the gas-phase dissociative ionization e⁻ + As(iPr)Cl2 → As(iPr)Cl + Cl⁺ + 2 e⁻ was studied in r²SCAN-D4//ωB97X-D3(BJ) (remark: not checked against measurements), where its thermochemical threshold energy at 0 K equals 16.36 eV.
An O atom (bonded to 1 In and 2 Ga; 3.30 Å from the defect) at an O vacancy (charge 0; the missing O was bonded to 2 In, 1 Ga and 1 Zn; nearest metals Zn at 1.7 Å, Ga at 1.7 Å, In at 2.6 Å, In at 3.0 Å and In at 3.7 Å) in amorphous In-Ga-Zn oxide (In:Ga:Zn = 3:2:1) was studied in HSE06 on r²SCAN geometries (remark: such values missed their lab check; a learned potential made the glass), where its quadrupole coupling C_Q of ¹⁷O equals -4.29 MHz.
Within r2SCAN, an interstitial O2 molecule in amorphous In-Ga-Zn oxide (In:Ga:Zn = 3:1:2) (charge -2, as a peroxide ion, with O bonded to In at 2.32 Å, In at 2.33 Å, In at 2.45 Å, and O bonded to Ga at 1.99 Å, In at 2.20 Å) (remark: a learned potential made the glass) is found to have a O-O bond length of 1.472 Å, a highest harmonic wavenumber of the defect's atoms, with the host held of 874 cm-1 and a mean Bader charge of that O of -0.70 e.
the reaction Ti(CH3CH(CH3)O)3(NH3)* → Ti(CH3CH(CH3)OH)(CH3CH(CH3)O)2(NH2)* on N/Ti-terminated TiN(100) was studied in r²SCAN+rVV10//rev-vdW-DF2 (remark: the same calculation in rev-vdW-DF2 missed its lab check), where its activation barrier from the adsorbed reactant equals 0.89 eV.
Within PBEsol, F diffusion along the Σ3 (111)[1-10] symmetric tilt grain boundary in bcc W (remark: the same calculation in r2SCAN missed its lab check) is found to have a segregation energy from its most stable site in bulk W (negative if bound) of -2.79 eV.
Within r2SCAN, a substitutional Li atom in cubic diamond (C) (remark: this charge state isn't settled) is found to have a Bader charge of the Li atom (defect charge 0) of 0.80 e and a Bader charge of the Li atom (defect charge -1) of 0.78 e.
Within transition-state theory on optB88-vdW//r²SCAN+rVV10, the reaction SiH2(NEt2)2 → C8H21N2Si* + H* (by C-H scission; SiH2(NEt2)2 = bis(diethylamino)silane) at a full inhibitor layer of (dimethylamino)trimethylsilane (bound by SiMe3(NMe2) → SiC5H14N* + ½ H2; 2.0 per nm²) on pristine Mo(110) (surface cell area 1.54 nm², p = 10 Pa) (remark: not checked against measurements; assumes that the H is carried off; the inhibitors move aside, over an unknown barrier; with estimated vibrations) is found to have a log10 of the net rate per site in s⁻¹, ignoring competing reactions (150 °C) of -6.2, a log10 of the net rate per site in s⁻¹, ignoring competing reactions (250 °C) of -5.6 and a log10 of the net rate per site in s⁻¹, ignoring competing reactions (350 °C) of -5.2.
H2 adsorbed on amorphous Si₃N₄ surface with 4.3 NH₂ and 4.3 NH groups per nm² after WCl₅ reacts with N-H* to form N-WCl₄* and release HCl (cell footprint 1.16 nm²) was studied in HSE06-D3(BJ)//r²SCAN+rVV10 (remark: not checked against measurements; one patch of a glass that a learned potential made; the slab has a lower form), where its molecular adsorption energy (negative if bound) equals -0.07 eV.
the gas-phase dissociative ionization e⁻ + ZrCl3(O2CH) → ZrCl2(O2CH)⁺ + Cl + 2 e⁻ was studied in r²SCAN-D4//ωB97X-D3(BJ) (remark: not checked against measurements), where its thermochemical threshold energy at 0 K equals 11.76 eV.
Within ωB97M-V//ωB97X-D3(BJ), gaseous OsO4 (name: osmium tetroxide) (remark: may be wrong, to judge by measurements) is found to have a vertical ionization energy of 12.74 eV.
Within r2SCAN, an In atom (neighbours O at 2.08, 2.11, 2.17, 2.17, 2.29 and 2.59 Å; nearest metal In at 3.18 Å; 5.01 Å from the defect) at an O vacancy (charge +1; the missing O was bonded to 4 In; nearest metals In at 2.2 Å, In at 2.3 Å, In at 2.5 Å, In at 2.5 Å and Ga at 3.5 Å) in amorphous InGaZnO4 of low density (5.53 g/cm³) (remark: not checked against measurements; a learned potential made the glass; this method's Ga and In couplings were 30 to 70% too small in two measured radicals; the isotropic part lacks core polarization; this form is never the stable one in HSE06) is found to have an isotropic ¹¹⁵In hyperfine coupling of 102 MHz, a principal ¹¹⁵In hyperfine value (smallest in size) of 99.0 MHz, a principal ¹¹⁵In hyperfine value (middle in size) of 100 MHz and a principal ¹¹⁵In hyperfine value (largest in size) of 108 MHz.
A surface Si atom (bonded to 2 Si and 4 Ti, and to W of the adsorbate; 0.2 Å below the adsorbate-free surface's top heavy atom; one of 2 alike) beside intact adsorbed WF6 on bare C54-TiSi2(001) (coverage 0.64 per nm²) was studied in r²SCAN+rVV10 (remark: the thin slab distorts; the surface is metastable, as it has a lower form; at best metastable, as a reacted form is lower), where its shortest bond length Si-Si equals 2.41 Å, its longest bond length Si-Si equals 2.57 Å, its shortest bond length Si-Ti equals 2.51 Å, its longest bond length Si-Ti equals 2.81 Å and its bond length Si-W (to the adsorbate) equals 2.55 Å.
Within CCSD(T)//ωB97X-D3(BJ), gaseous GaHI (name: hydridoiodogallium) (remark: not checked against measurements) is found to have a vertical ionization energy of 8.03 eV, an adiabatic ionization energy of 7.15 eV and an adiabatic electron affinity of 2.22 eV.
F atom transfer from adsorbed TaF₄ to the Al-terminated Al₃Ta(110) surface, leaving TaF₃* was studied in RPBE//rev-vdW-DF2, where its activation barrier from the adsorbed reactant equals 0.47 eV.
Within DD-PBE0 on HSE06 geometries, the vacancy–Sn complex (V_In–Sn_In) in c-In₂O₃ (charge -1, spin 1/2, on the In site with 6 O at a mean 2.18 Å and the In site with 6 O at a mean 2.19 Å, about C1 symmetry, nucleus: O with 3 In at 2.10 to 2.13 Å, 3.04 Å from the atom with the most spin) (remark: this charge is never the stable one) is found to have an isotropic ¹⁷O hyperfine coupling a of -9.67 MHz, an axial ¹⁷O hyperfine coupling b (A∥ = a + 2b) of -7.12 MHz, a quadrupole coupling eQVzz/h of ¹⁷O of 3.01 MHz and a net spin on the atom (in its Voronoi cell) of 0.041 electrons.
Within r2SCAN, one N atom replacing one O atom in amorphous In-Ga-Zn oxide (In:Ga:Zn atomic ratio 2:1:3) (at an O position whose bonds measured 1.94 and 1.97 Å to Zn and 2.12 and 2.27 Å to In before the defect was created) (remark: a learned potential made the glass; not checked against measurements, and a related check on crystals missed; a single hole may be bound too weakly; one site in one model) is found to have a transition level below conduction band (+1/0) of 0.85 eV, a transition level below conduction band (0/-1) of 0.46 eV, a transition level above valence band (+1/0) of 0.28 eV and a transition level above valence band (0/-1) of 0.67 eV.
A Si atom (in C2H7OSi; bonded to O and 2 C, and to O of the surface) of reacted SiMe3(OH) (split into C2H7OSi (on Al and O) and CH3 (on Al)) on bare α-Al2O3(0001) (coverage 0.73 per nm²) was studied in r²SCAN on r²SCAN+rVV10 geometries (remark: other products may be lower), where its Bader charge of Si (ground state) equals 2.96 e, its Bader charge of Si (with the core hole, counting its charge) equals 2.41 e and its adsorbate's gain of Bader electrons with the core hole (which overstates the charge transfer) equals 0.28.
Within transition-state theory with Eckart tunneling on PW6B95-D3(BJ)//ωB97X-D3(BJ), the gas-phase oxidative addition Pt(PF3)3 + Si2H6 → Pt(SiH3)2(PF3)3 (remark: the same calculation in ωB97M-V missed its lab check on rates; may be far slower at low pressure) is found to have a log10 of the rate constant in cm³ molecule⁻¹ s⁻¹ (100 °C, high-pressure limit) of -16.3, a log10 of the rate constant in cm³ molecule⁻¹ s⁻¹ (200 °C, high-pressure limit) of -16.0, a log10 of the rate constant in cm³ molecule⁻¹ s⁻¹ (300 °C, high-pressure limit) of -15.7 and a log10 of the rate constant in cm³ molecule⁻¹ s⁻¹ (400 °C, high-pressure limit) of -15.5.
Within ωB97M-V//ωB97X-D3(BJ), the gas-phase dissociative electron attachment e⁻ + Si(NMe2)4 → Si(NMe2)3 + NMe2⁻ (remark: not checked against measurements) is found to have a thermochemical threshold energy at 0 K of 3.85 eV.
An O atom (of a hydroxyl; neighbours Ga at 1.97 Å (which has 5 O), Ga at 1.99 Å (5 O), Zn at 2.37 Å (5 O); H at 0.990 Å; 0.99 Å from the defect) at interstitial H (charge +1; as a hydroxyl; nearest metals Ga at 2.3 Å, Ga at 2.5 Å, Ga at 2.5 Å, In at 2.6 Å and Zn at 3.0 Å) in amorphous In-Ga-Zn-O (In:Ga:Zn = 2:2:1) was studied in LAK on r²SCAN geometries (remark: such values missed their lab check; a learned potential made the glass), where its quadrupole coupling C_Q of ¹⁷O equals -5.33 MHz and its field-gradient asymmetry η equals 0.37.
Within r²SCAN-D4//ωB97X-D3(BJ), the gas-phase oxidative addition Ir(EtCp) + NH3 → IrH(EtCp)(NH2) (remark: the same calculation in ωB97M-V missed its lab check on transition metals' reaction enthalpies; strong spin-orbit coupling is left out) is found to have a reaction enthalpy at 298 K of -306.1 kJ/mol.
Si-O bond breaking by liquid water in a cluster model of HSQ (SiH₂(OH)-OSiH₃) (3 additional explicit water molecules, pure water, associative mechanism) was studied in ωB97M-V/SMD//B3LYP-D4 (remark: this method missed its lab check), where its gas-phase electronic part of the Gibbs energy barrier at 25 °C equals 30.5 kJ/mol, its continuum solvation part of the Gibbs energy barrier at 25 °C equals -7.2 kJ/mol, its zero-point part of the Gibbs energy barrier at 25 °C equals 13.2 kJ/mol, its thermal enthalpy part of the Gibbs energy barrier at 25 °C equals -6.0 kJ/mol and its entropic (-TΔS) part of the Gibbs energy barrier at 25 °C equals 55.9 kJ/mol.
Within r²SCAN+rVV10, the reaction Si-C + H2O → Si-OH + H-C of one molecule with one Si-C bond in SiBCN glass (H atomic fraction 8%, model stoichiometry Si₂₈B₂₄N₅₄C₈H₁₀) (mean value for 3 representative bonds) (remark: this method missed its lab check on reaction energies; the glass is a bond-switching model; this glass's gap and easiest reactions may be those of defects; many such bonds gave no path; at some sites the attacked bond doesn't fully break) is found to have a reaction energy (from the free gas and the empty glass, negative if favourable) of 1.66 eV.
a 5-layer stack of BN in Ab Ca Ab Ca Ab stacking (anion positions in capital letters, lowest atomic plane first) was studied in optB86b-vdW (remark: not checked against measurements), where its spacing between the facing atomic planes of layers 1 and 2 (from the bottom) equals 3.255 Å, its spacing between the facing atomic planes of layers 2 and 3 (from the bottom) equals 3.247 Å, its spacing between the facing atomic planes of layers 3 and 4 (from the bottom) equals 3.247 Å and its spacing between the facing atomic planes of layers 4 and 5 (from the bottom) equals 3.255 Å.